A neutral O vacancy (V_O) (site 1 of 4) in CdZnW2O8 (P2, monoclinic) (cell size N_atoms = 24) was studied in DFT-PBEsol, where its mean outward shift of the defect site's first shell of neighbours equals -0.219 Å and its largest shift of a host atom equals 0.857 Å.
A neutral O vacancy (V_O) (2-fold site) in TiO2 (Pnma, orthorhombic) (cell size N_atoms = 24) was studied in DFT-PBE, where its mean outward shift of the defect site's first shell of neighbours equals -0.046 Å and its largest shift of a host atom equals 0.375 Å.
A neutral Ru vacancy (V_Ru) in CsCl-type ZrRu (cell size N_atoms = 32) was studied in DFT-PBE, where its mean outward shift of the defect site's first shell of neighbours equals -0.048 Å and its largest shift of a host atom equals 0.048 Å.
Within DFT-r2SCAN, a neutral Si vacancy (V_Si) (site 2 of 2) in ordered Sn0.25Si0.75O2 (C2/m, monoclinic) (cell size N_atoms = 48) is found to have a mean outward shift of the defect site's first shell of neighbours of 0.112 Å and a largest shift of a host atom of 0.242 Å.
A neutral Ti-on-Hf antisite (Ti_Hf) in Hf2WTiC4 (C2/m, monoclinic) (cell size N_atoms = 32) was studied in DFT-PBE, where its mean outward shift of the defect site's first shell of neighbours equals -0.045 Å and its largest shift of a host atom equals 0.047 Å.
Within DFT-PBE, a neutral Cs vacancy in Cs2SnI6 (Fm-3m) (36-atom cell) is found to have a mean outward shift of the defect site's first shell of neighbours of 0.064 Å and a largest shift of a host atom of 0.067 Å.
Within DFT-r2SCAN, a neutral O vacancy (V_O) (site 1 of 3) in ordered Hf0.25Ti0.75O2 (C222, orthorhombic) (cell size N_atoms = 36) is found to have a mean outward shift of the defect site's first shell of neighbours of 0.007 Å and a largest shift of a host atom of 0.125 Å.
Within DFT (LDA), a neutral N vacancy (V_N) in Ti4ZnSnN2 (P-6m2, hexagonal) (cell size N_atoms = 32) is found to have a mean outward shift of the defect site's first shell of neighbours of 0.037 Å and a largest shift of a host atom of 0.049 Å.